Mg2YNbO6 (Cc, No. 9) was studied in r²SCAN+rVV10 (remark: doubtful: it includes the strain energy of another functional's geometry), where its formation energy equals -3.12 eV atom⁻¹.
Within DFT (PBE), TaVS5 (Pm) (at 7.5 GPa) (remark: doubtful: it relaxed to a cell whose proportions differ from the given one's by over 8%) is found to have an atomic volume of 18.5 Å^3/atom.
Within DFT (PBE), NiAs2 (C2/c) (+1% uniaxial strain along [001]) is found to have a frequency of the lowest Γ-point optical mode (negative values denote imaginary frequencies) of -51.09 1/cm.
Within PBE+D3(BJ), CuGaO2 (P4mm, No. 99) (remark: doubtful) is found to have a length of lattice vector c of 3.147 Å.